Simulation summary

compound	symmetry	functional	result	experiment
BiSF	P63mc	rev-vdW-DF2	elastic constant C13 43.07 GPa; elastic constant C33 56.26 GPa; elastic constant C44 11.82 GPa; Poisson's ratio (Hill average) 0.359	-
hexagonal FeGe	P6/mmm	DFT (r2SCAN)	elastic constant C13 37.64 GPa; elastic constant C33 221.6 GPa; elastic constant C44 51.18 GPa; largest spin moment on one atom 2.377 μB; Poisson's ratio (Hill average) 0.246; longitudinal speed of sound in a polycrystal 5.328 km/s	ordered moment = 1.7 μB (hexagonal, for Fe, neutron diffraction)
Ga2AlAs2P	P3m1	DFT (r2SCAN)	elastic constant C13 32.76 GPa; elastic constant C33 176.6 GPa; elastic constant C44 39.72 GPa; Poisson's ratio (Hill average) 0.243; Vickers hardness (empirical estimate) 7.395 GPa; longitudinal speed of sound in a polycrystal 5.742 km/s	-
MgAg2ZrSe4	I-4	DFT-PBEsol	elastic constant C13 49.23 GPa; elastic constant C33 62.43 GPa; elastic constant C44 10.29 GPa; Poisson's ratio (Hill average) 0.423; longitudinal speed of sound in a polycrystal 3.563 km/s; transverse speed of sound in a polycrystal 1.304 km/s	-
Ag2MnGeSe4	I-42m	DFT-PBEsol	elastic constant C13 50.58 GPa; elastic constant C33 73.30 GPa; elastic constant C44 18.72 GPa; largest spin moment on one atom 4.131 μB; Poisson's ratio (Hill average) 0.386; longitudinal speed of sound in a polycrystal 3.674 km/s	-
HfPd2In	P4/mmm	DFT-PBEsol	elastic constant C13 105.2 GPa; elastic constant C33 165.7 GPa; elastic constant C44 35.51 GPa; Poisson's ratio (Hill average) 0.369; longitudinal speed of sound in a polycrystal 3.941 km/s; transverse speed of sound in a polycrystal 1.797 km/s	-
ordered Cd0.5Hg0.5S	P4/mmm	DFT-PBEsol	elastic constant C13 63.07 GPa; elastic constant C33 123.8 GPa; elastic constant C44 27.79 GPa; Poisson's ratio (Hill average) 0.345; longitudinal speed of sound in a polycrystal 3.948 km/s; transverse speed of sound in a polycrystal 1.918 km/s	-
Pd2CuGa	P4/mmm	DFT-PBEsol	elastic constant C13 155.5 GPa; elastic constant C33 223.8 GPa; elastic constant C44 94.27 GPa; Poisson's ratio (Hill average) 0.328; longitudinal speed of sound in a polycrystal 5.078 km/s; transverse speed of sound in a polycrystal 2.568 km/s	-
MgCdSTe	R3m	DFT-PBEsol	elastic constant C13 31.81 GPa; elastic constant C33 77.19 GPa; elastic constant C44 12.30 GPa; Poisson's ratio (Hill average) 0.355; longitudinal speed of sound in a polycrystal 3.903 km/s; transverse speed of sound in a polycrystal 1.852 km/s	-
BaHfTa2O8	P-3m1	DFT (r2SCAN)	elastic constant C13 32.08 GPa; elastic constant C33 89.19 GPa; elastic constant C44 21.56 GPa; Poisson's ratio (Hill average) 0.329; longitudinal speed of sound in a polycrystal 4.008 km/s; transverse speed of sound in a polycrystal 2.025 km/s	-
Rb2ZnSnTe4	I-42m	DFT-PBEsol	elastic constant C13 8.42 GPa; elastic constant C33 48.28 GPa; elastic constant C44 8.03 GPa; Poisson's ratio (Hill average) 0.272; longitudinal speed of sound in a polycrystal 2.477 km/s; transverse speed of sound in a polycrystal 1.387 km/s	-
Sr2NiO3F	P4/nmm	DFT-PBEsol	elastic constant C13 72.15 GPa; elastic constant C33 178.2 GPa; elastic constant C44 43.08 GPa; largest spin moment on one atom 0.639 μB; Poisson's ratio (Hill average) 0.295; longitudinal speed of sound in a polycrystal 5.830 km/s	-